## Co2GaGe (Fm-3m)
r2SCAN results
θ<sub>D</sub> from the mean sound velocity: 362.5 K

## Fe5Cd (Cmmm)
PBEsol results
volume per atom: 12.4 Å3/atom

## PbNiK<sub>2</sub>O<sub>4</sub> (No. 10)
CHGNet 0.3.0 (machine-learned potential) results
VRH shear modulus G: 34.29 GPa
Hill Young's modulus E<sub>H</sub>: 90.05 GPa
Poisson's ratio (Voigt–Reuss–Hill average): 0.313
longitudinal sound speed in the polycrystalline material: 4.671 km/s
isotropic aggregate V<sub>S</sub>: 2.436 km/s
θ<sub>D</sub> from the mean sound velocity: 331.6 K

## Ge<sub>7</sub>Si (No. 115), -1% axial strain in the [100] direction
r2SCAN results
strain-induced change in total energy: 1.165 meV per atom
uniaxial stress (+ tensile, − compressive): -1.391 GPa